{"compound": "a free-standing (100) film of 6 cation layers cut from non-polar orthorhombic (Pbcn) Hf0.5Zr0.5O2", "system": "indexed on a 4.9 × 5.7 × 5.2 Å cell, Hf and Zr in alternate planes, with 1 H2O taken up on each face per 30 Å² cell", "method": "HSE06 on r²SCAN+rVV10 geometries", "remark": "not checked against measurements; sensitive to the arrangement of H; the k-mesh can miss a band edge", "electron affinity (from the bulk band edge, mean of both faces) [eV]": 1.61}
{"compound": "free-standing HfO2 slab (parent phase: polar orthorhombic Pca21, orientation: (010), cation layers: 6)", "system": "polar along c, each face carrying 4 H2O per 26 Å² surface cell", "method": "one-shot HSE06 on r²SCAN+rVV10 orbitals and geometries", "remark": "not checked against measurements; some molecules are loosely bound and turn easily; sensitive to the arrangement of H; the k-mesh can miss a band edge", "electron affinity (from the bulk band edge, mean of both faces) [eV]": 2.33}
{"compound": "a free-standing (001) film of 6 cation layers cut from monoclinic (P21/c) ZrO2", "system": "at -1.5% biaxial strain, bare", "method": "HSE06 on r²SCAN+rVV10 geometries", "remark": "not checked against measurements; the k-mesh can miss a band edge", "electron affinity (from the bulk band edge, mean of both faces) [eV]": 3.23}
{"compound": "free-standing β-Ga2O3 (001) slab (C2/m phase) with 6 cation layers", "system": "2×1 slab supercell, top and bottom each binding 2 H2O per 37 Å² cell, (hkl) in the 12.2 × 3.0 × 5.8 Å setting", "method": "one-shot HSE06 on r²SCAN+rVV10 orbitals and geometries", "remark": "not checked against measurements; sensitive to the arrangement of H; the k-mesh can miss a band edge", "electron affinity (from the bulk band edge, mean of both faces) [eV]": 3.75}
{"compound": "6-cation-layer free-standing (0001) slab of hexagonal wurtzite GaN (P63mc)", "system": "2×2 supercell, 3 NH2⁻ adsorbed on the positive surface and as many H⁺ on the negative surface per 35 Å² cell", "method": "r²SCAN+rVV10", "remark": "not checked against measurements; sensitive to the arrangement of H; the k-mesh can miss a band edge", "electron affinity (from the bulk band edge, polarization's positive face) [eV]": 3.41, "electron affinity (from the bulk band edge, polarization's negative face) [eV]": 1.99}
{"compound": "free-standing (100)-cut slab of Pbca TiO2 (brookite) containing 6 layers of metal atoms", "system": "1 adsorbed HF per face per 28 Å² surface unit cell, indices based on a 9.2 × 5.4 × 5.1 Å unit cell", "method": "one-shot HSE06 on r²SCAN+rVV10 orbitals and geometries", "remark": "not checked against measurements; sensitive to the arrangement of H; one-shot gaps come out too wide in this compound; the k-mesh can miss a band edge", "electron affinity (from the bulk band edge, mean of both faces) [eV]": 4.64}
{"compound": "(110) slab in vacuum with 9 cation layers cleaved from bulk rock-salt MgO (space group Fm-3m)", "system": "bare surfaces", "method": "one-shot HSE06 on r²SCAN+rVV10 orbitals and geometries", "remark": "not checked against measurements; the k-mesh can miss a band edge", "electron affinity (from the bulk band edge, mean of both faces) [eV]": -0.02}
{"compound": "unsupported ultrathin film of alpha-phase Al2O3 (corundum, R-3c) consisting of 6 cation layers parallel to (11-20)", "system": "4 adsorbed HF per face per 36 Å² surface unit cell, indices based on a 4.8 × 4.8 × 13.0 Å unit cell", "method": "r²SCAN+rVV10", "remark": "not checked against measurements; some molecules are loosely bound and turn easily; sensitive to the arrangement of H; the k-mesh can miss a band edge", "electron affinity (from the bulk band edge, mean of both faces) [eV]": 0.85}